At the HSE06 on r2SCAN geometries level, 4H-SiC (P63mc) doped with 7.6×10²⁰ cm⁻³ As (1.56% of the C sublattice) (ordered array of neutral impurities on hexagonal (h) sites, 4 nearest-neighbor Si, pure host's r2SCAN lattice, local symmetry 3m, spin-orbit coupling neglected) (remark: this method missed its lab check; another form is close in energy, and other methods may prefer it) shows an optical effective mass of electrons m*_opt of 0.409 m0 and a plasma energy Ep without background dielectric screening of 1.60 eV.
According to B3LYP-D4/C-PCM, the second transition state in the aqueous cleavage of the Si-O bond of Si(CH3)3-OSiH3 (a cluster model of a low-k organosilicate) by F⁻ (3 further explicit waters, etchant at 1 mol/L, associative path; at this point: Si-O breaks) has a length of the Si–O bond to the leaving group of 2.245 Å and an imaginary frequency magnitude of 78 cm⁻¹.
According to harmonic transition-state theory on RPBE//rev-vdW-DF2, C2H5* dissociation into CH3* and CH2* on the Al/Ni-terminated NiAl(110) surface has a log10 k_fwd (s⁻¹) at 200 °C of -4.2, a log10 k_fwd (s⁻¹) at 300 °C of -1.3, a log10 k_fwd (s⁻¹) at 400 °C of 0.7 and a log₁₀(k_−1/s⁻¹), reverse step, per site with θ = 1 for each reacting adsorbate, T = 300 °C of 7.8.
According to r2SCAN + SOC + Boltzmann transport with a constant relaxation time, La7Ir3 intermetallic in P6_3mc (crystal structure from r2SCAN) (remark: the same calculation in r2SCAN missed its lab check on Hall coefficients for a constant mean free path) has an ordinary Hall coefficient for B ∥ a and ωcτ ≪ 1 at 295 K (RH < 0 for electrons) of 6.88 ×10⁻¹⁰ m³/C, a low-field ordinary Hall coefficient RH at 295 K for B ∥ c of -5.95 ×10⁻¹⁰ m³/C and a directional mean of the ordinary Hall coefficient for ωcτ ≪ 1 at 295 K (RH < 0 for electrons) of 2.60 ×10⁻¹⁰ m³/C.
According to r2SCAN+rVV10, a neutral As atom on Si's site in Br-covered Si(001)-2×1 (2.36 nm² cell) has a mean distance from arsenic in the sixth atomic layer to its bonded host neighbours of 2.42 Å, a mean length of the As atom's bonds to the host (in the ninth atomic layer) of 2.42 Å and a mean length of the As atom's bonds to the host (in the top atomic layer, without that site's Br) of 2.43 Å.
According to DD-r2SCAN, a substitutional Ag impurity at the Si site in 4H-SiC (Si_h site, net magnetic moment 2 μB when the charge is +1 and 3 μB when it is 0) (remark: such values missed their lab check) has a vertical PL energy, conduction band electron captured by the defect at q = +1 of 2.88 eV, a Franck-Condon photoionization energy for electron release from charge 0 of 3.29 eV, an Eem for hole capture at q = 0 (vertical, if radiative) of 0.21 eV and a vertical optical transition energy for hole ionization at q = +1 of 0.62 eV.
At the r2SCAN+rVV10//rev-vdW-DF2 level, NH2NH* on Rh(111) at an acac precoverage of 1.9 nm⁻² (1.57 nm² cell, acac: acetylacetonate) (remark: the same calculation in rev-vdW-DF2 missed its lab check on clean surfaces; the slab's lower magnetic state isn't used; the clean surface's cell may differ in width) shows a weakening of adsorption relative to the clean surface (positive if weaker) of -0.04 eV.
At the RPBE//rev-vdW-DF2 level, chain-C6 adsorbed on Mo(321) (chain-C6: a chain of bare carbon atoms) (remark: the same calculation in rev-vdW-DF2 missed its lab check) shows a ΔEf [CH4(g)/H2(g) reference] of 8.71 eV.
According to binary-encounter-Bethe (BEB) theory on Hartree-Fock orbitals with an ωB97M-V threshold, gaseous GeMe2(tBu) (name: (tert-butyl)dimethylgermanium) (remark: not checked against measurements) has a peak electron-impact TICS of 20.3 Å² and a position of the maximum in the electron ionisation cross-section of 70 eV.
According to optB88-vdW//r2SCAN+rVV10, tricarbonyl(1,3-cyclohexadiene)ruthenium adsorbed on a full inhibitor layer of acetylacetone (enol) (bound by Hacac + NH2* → C5H7O2* + NH3; 3.4 per nm²) on amorphous Si3N4 with 4.3 NH2 and 4.3 NH per nm² (1.16 nm² cell) (remark: not checked against measurements; one patch of a glass that a learned potential made; the slab has a lower form) has an energy of molecular adsorption, with negative values meaning bound of -0.79 eV.
According to ωB97M-V//ωB97X-D3(BJ), the dipolar dissociation (DD) channel e⁻ + H3PO3 → [OH]⁻ + [HOPHO]⁺ + e⁻ (gas phase) (parent molecule: phosphonic acid) (remark: not checked against measurements) has an Eth (thermochemical, 0 K) of 11.57 eV.
At the r2SCAN+rVV10 on r2SCAN geometries level, one impact of a neutral 36 eV Ar atom on C(0001) (graphite) (incident along the normal, on a line that passes 0.70 Å from C at the top and 0.72 Å from C at the top, slab at 0 K, at the moment of the greatest force on the projectile) (remark: not checked against measurements; one trajectory, not a mean) shows an E_pot relative to the resting slab plus the isolated projectile of 16.58 eV.
According to r2SCAN+rVV10, HfO2:Zr (P21/c monoclinic, Zr on 75% of cation sites) with the dopants filling neighbouring cation layers in turn, the layers normal to the b axis of the polar phase (Zr24Hf8O64 periodic cell, no epitaxial constraint, relaxed lattice) (remark: not checked against measurements) has a one third of the trace of the optical dielectric tensor of 4.82.
According to r2SCAN molecular dynamics, one impact of a neutral 25 eV Ar atom on clean Si0.5Ge0.5(100) with the p(2×2) buckled-dimer reconstruction (incident along the normal, aimed at a point 0.1 Å from the highest atom, which is Ge, on a line that passes 0.09 Å from Ge at the top and 1.84 Å from Ge 1.7 Å below the top, slab at 0 K, depths below the host's highest atom, negative above it) (remark: one trajectory, not a mean) has a ΔE_pot(t = 54.6 fs) of 2.32 eV, a ΔE_pot(t = 96.2 fs) of 10.64 eV and a ΔE_pot(t = 515.4 fs) of 10.17 eV.
At the r2SCAN ΔSCF on r2SCAN+rVV10 geometries level, an O atom (bonded to C, and to Zr of the surface; accepting an H bond from O) of intact adsorbed hexafluoroacetylacetone (enol) on bare (-111) surface of monoclinic ZrO2 (adsorbate coverage of 0.75 per nm²) (remark: its lab check passed, but had no case like this; at best metastable, as a reacted form is lower) shows a binding energy Eb of the oxygen 1s level with respect to the vacuum level of the surface without adsorbates (calibrated to one measured line) of 536.48 eV, an O 1s chemical shift referenced to the substrate's own O 1s line of 1.33 eV, an initial-state O 1s chemical shift referenced to the substrate signal of 0.35 eV and a screening component of the substrate-referenced oxygen 1s binding-energy shift of 0.98 eV.
At the LAK on r2SCAN geometries level, an O atom (neighbours Ga at 1.85 Å (which has 4 O), Zn at 1.92 Å (4 O), In at 2.14 Å (5 O), Zn at 2.42 Å (3 O); 2.54 Å from the defect) at an O vacancy (charge 0; the missing O was bonded to 1 Ga and 2 Zn; nearest metals Zn at 1.7 Å, Ga at 1.9 Å, Zn at 2.5 Å, Zn at 3.3 Å and Ga at 3.8 Å) in low-density a-InGaZnO4 (ρ = 5.53 g/cm³) (remark: such values missed their lab check; a learned potential made the glass; it may ionize in a larger cell) shows a C_Q (e²qQ/h) of ¹⁷O of 3.67 MHz and a quadrupolar asymmetry of 0.60.